* SrNiAsH [P4/nmm]: r²SCAN spectral extent of optical hyperbolicity 0.82 eV, average interband ε₂ between 800 and 2500 nm 2.0
* CaAg₂Si₂ [P4/nmm]: r²SCAN spectral extent of optical hyperbolicity 0.00 eV, average interband ε₂ between 800 and 2500 nm 28
* Sc₆Pd₅Al [Cmmm]: r²SCAN spectral extent of optical hyperbolicity 0.00 eV, average interband ε₂ between 800 and 2500 nm 26
* Y₂Ir₄GaSi₃ [P4̄m2]: r²SCAN spectral extent of optical hyperbolicity 0.00 eV, average interband ε₂ between 800 and 2500 nm 30